First-principles data

PW91 run on Si4GeC3 in P-43m, No. 215, +2% uniaxial deformation along [111] finished: energy relative to the unstrained structure = 4.931 meV per atom, uniaxial stress (+ tensile, − compressive) = 6.005 GPa
PBEsol run on MgSc2Ga2 in P4/mbm, No. 127, under biaxial strain of +1% in the (001) plane (remark: doubtful) finished: energy relative to the unstrained structure = 0.610 meV per atom
r2SCAN run on orthorhombic La2TiO5, +0.8% uniaxial deformation along [100] finished: energy relative to the unstrained structure = 0.303 meV per atom, uniaxial stress (+ tensile, − compressive) = 0.933 GPa
PBEsol run on Sr2HfTiO6 in Amm2, No. 38, -2.4% (010) biaxial strain, out-of-plane dimension fixed (remark: doubtful) finished: energy relative to the unstrained structure = 19.75 meV per atom
PBE+D3(BJ) run on BiSb3SeTe5 in Cm, No. 8, under biaxial strain of -1.5% in the (100) plane finished: energy relative to the unstrained structure = 3.217 meV per atom, average in-plane stress (σxx + σyy)/2 (tensile > 0) = -1.113 GPa
PBEsol run on InGa5As6 in P3m1, No. 156, -3% strain along the [0001] axis, no transverse cell relaxation finished: energy relative to the unstrained structure = 9.401 meV per atom, uniaxial stress (+ tensile, − compressive) = -4.521 GPa
PET-OMat-S+D3(BJ) (machine-learned potential) run on ZrPtS4 in C2/m, +0.75% biaxial strain in the (100) plane finished: energy relative to the unstrained structure = 1.101 meV per atom, average in-plane stress (σxx + σyy)/2 (tensile > 0) = 1.085 GPa
PBEsol run on hexagonal WSi2, under biaxial strain of +0.75% in the (10-10) plane finished: energy relative to the unstrained structure = 2.422 meV per atom, average in-plane stress (σxx + σyy)/2 (tensile > 0) = 3.898 GPa